{"formula": "ordered Hf0.5Zr0.5O2", "sg": "P-1", "case": "F_O, an ordered alloy, on the 2i site with 1 Hf + 2 Zr + 1 O neighbours at a mean 2.20 Å, with the pure elements as reservoirs", "xc": "r²SCAN with HSE06 band edges", "remark": "not checked against measurements", "E_form (E_F at midgap) [eV]": -1.03, "equilibrium charge state for a mid-gap Fermi level [e]": 1}